ωB97M-V//r2SCAN+rVV10 run on amorphous SiO2 at a free-OH density of 1.4 nm⁻², ligand transfer O* + CH3COCl → O-CO(CH3)* + Cl*, which hands Cl to a top Si atom (originally bonded to 4 O), periodic surface cell, 1.45 nm² in area (remark: not checked against measurements; one patch of a glass that a learned potential made; the site is in a strained three-membered ring; the surface is metastable, as it has a lower form) finished: adsorption energy E_ads prior to reaction, with negative values for exothermic adsorption = -0.97 eV, reaction energy from the separated reactants to the product = -1.61 eV, reaction energy relative to the separated reactants, at the most favorable site found = -1.75 eV
HSE06-D3(BJ)//r2SCAN+rVV10 run on Ge(100)-(2×1) surface with one OH and one H per dimer (all OH on the same side of the dimer row), etch step (*Ge)2(*GeH)Ge(OH) + HF(g) → (*Ge)(*GeH)GeF(OH) + *GeH (HF breaking the Ge-Ge back bond), reactive Ge, pre-reaction bond lengths O 1.80, Ge 2.44, Ge 2.45, Ge 2.52 Å, 2.44 Å bond broken, 1.28 nm² supercell (remark: not checked against measurements) finished: adsorption energy ΔE_ads of the unreacted species (more negative = more strongly bound) = -0.75 eV, reaction energy from separated reactants to product = 0.11 eV
HSE06-D3(BJ)//r2SCAN+rVV10 run on GaAs(110) surface without adsorbates, reaction WF6 → WF5* + F* (dissociative adsorption), slab model with a 1.35 nm² lateral cell (remark: not checked against measurements) finished: E_ads of the unreacted molecule (negative = bound) = -0.57 eV, reaction energy relative to the separated reactants = -0.44 eV
RPBE//r2SCAN+rVV10 run on Si(100)-(2×1), with one H on each dimer atom, etch step (*Si)2(*SiH)SiBr + HBr(g) → (*Si)(*SiH)SiBr2 + *SiH (HBr breaking the Si-Si back bond), 1.18 nm² cell (remark: not checked against measurements) finished: adsorption energy ΔE_ads of the unreacted species (more negative = more strongly bound) = 0.02 eV, reaction energy from separated reactants to product = 0.51 eV